Calculated properties

When gaseous ZrCpF2 (name: (cyclopentadienyl)difluorozirconium) is calculated with ωB97X-D3(BJ), the Hirshfeld charge of the zirconium atom is 0.61 e, the q$_{Hirshfeld}$(Cp) is 0.00 e, the charge on each fluorine atom by Hirshfeld partitioning is -0.30 e, the net Hirshfeld spin population at the Zr site is 0.88, the Hirshfeld spin on Cp is 0.11 and the spin population (Hirshfeld) of each fluorine atom is 0.01.

When gaseous ZrCl3(NCO)⁺ (doublet, cation of: trichloro(isocyanato)zirconium) is calculated with ωB97X-D3(BJ), the Hirshfeld charge of the zirconium atom is 0.81 e, the lowest Cl Hirshfeld atomic charge is -0.06 e, the highest q$_{Hirshfeld}$ among the Cl atoms is -0.05 e, the Hirshfeld charge on the isocyanato ligand is 0.37 e, the net Hirshfeld spin population at the Zr site is 0.01 and the lowest Hirshfeld spin population on a single Cl atom is 0.01.

We ran ωB97X-D3(BJ) on gaseous Zr(iPr)(OMe)3 (name: isopropyltrimethoxozirconium) and found that its Hirshfeld charge of the zirconium atom is 0.80 e, its isopropyl Hirshfeld charge is -0.17 e and its net charge of each methoxo ligand from Hirshfeld analysis is -0.21 e.

We ran ωB97X-D3(BJ) on gaseous Zr(SH)2 (name: bis(sulfanyl)zirconium) (remark: a ground state's spin is unsure) and found that its Hirshfeld charge of the zirconium atom is 0.39 e, its Hirshfeld fragment charge per hydrosulfido ligand is -0.19 e, its net Hirshfeld spin population at the Zr site is 1.90 and its Hirshfeld spin population on each sulfanyl ligand is 0.05.

When gaseous Zr(NH2)(NMe2)2⁺ (singlet, cation of: amidobis(dimethylamido)zirconium) is calculated with ωB97X-D3(BJ), the Hirshfeld charge of the zirconium atom is 0.99 e, the stockholder (Hirshfeld) charge on the amido ligand is -0.10 e and the Hirshfeld charge on each NMe2 ligand is 0.05 e.

We ran ωB97X-D3(BJ) on gaseous Zr(NMe2)2(OH)2⁻ (doublet, anion of: bis(dimethylamido)dihydroxozirconium) (remark: the ion is at best metastable) and found that its Hirshfeld charge of the zirconium atom is 0.47 e, its Hirshfeld charge on each NMe2 ligand is -0.41 e, its Hirshfeld charge per hydroxo ligand is -0.32 e, its net Hirshfeld spin population at the Zr site is 0.81, its Hirshfeld spin population ρ$_s$ of each NMe₂ ligand is 0.06 and its Hirshfeld spin population ρ$_s$ of each hydroxo group is 0.04.

When gaseous ZrH2F2⁻ (doublet, anion of: difluorodihydridozirconium) is calculated with ωB97X-D3(BJ), the Hirshfeld charge of the zirconium atom is 0.25 e, the charge on each hydrogen atom by Hirshfeld partitioning is -0.27 e, the charge on each fluorine atom by Hirshfeld partitioning is -0.36 e, the net Hirshfeld spin population at the Zr site is 0.91, the spin population (Hirshfeld) of each hydrogen atom is 0.03 and the spin population (Hirshfeld) of each fluorine atom is 0.02.

We ran ωB97X-D3(BJ) on gaseous Zr(iPr)(OMe)3⁺ (doublet, cation of: isopropyltrimethoxozirconium) and found that its Hirshfeld charge of the zirconium atom is 0.88 e, its isopropyl Hirshfeld charge is 0.46 e, its net charge of each methoxo ligand from Hirshfeld analysis is -0.11 e, its net Hirshfeld spin population at the Zr site is 0.15, its Hirshfeld spin population on the isopropyl ligand is 0.83 and its net Hirshfeld spin per methoxy fragment is 0.

When gaseous Zr(NCO)(OMe)3⁻ (doublet, anion of: (isocyanato)trimethoxozirconium) is calculated with ωB97X-D3(BJ), the Hirshfeld charge of the zirconium atom is 0.57 e, the Hirshfeld charge on the isocyanato ligand is -0.54 e, the q$_{min}$ (Hirshfeld, one OMe ligand) is -0.35 e, the highest Hirshfeld charge on a methoxy ligand is -0.34 e, the net Hirshfeld spin population at the Zr site is 0.86 and the Hirshfeld spin population on the isocyanato ligand is 0.04.

When gaseous ZrS (name: zirconium monosulfide) is calculated with ωB97X-D3(BJ) (remark: a ground state's spin is unsure), the Hirshfeld charge of the zirconium atom is 0.37 e and the Hirshfeld charge of the sulfur atom is -0.37 e.

We ran ωB97X-D3(BJ) on gaseous ZrCl4(OMe2)⁻ (doublet, anion of: tetrachloro(dimethyl ether)zirconium) and found that its Hirshfeld charge of the zirconium atom is 0.33 e, its lowest Cl Hirshfeld atomic charge is -0.38 e, its highest q$_{Hirshfeld}$ among the Cl atoms is -0.34 e, its Hirshfeld charge on the dimethyl ether ligand is 0.06 e, its net Hirshfeld spin population at the Zr site is 0.79 and its lowest Hirshfeld spin population on a single Cl atom is 0.05.